Computed values

r2SCAN+rVV10 with HSE06 band edges predicts that P-3m1 Ba5Ta4O15(0001) on P63/mmc MoS2(0001) has a valence offset (film less substrate) of 0.19 eV and a conduction offset (film less substrate) of 3.09 eV.
r2SCAN+rVV10 gives Nb2O5 (100) covered by AlInP2 (100) [zincblende (110)] a work of separation of 0.83 J/m², a shortest distance across of 1.71 Å and an interface dipole of -0.18 eV.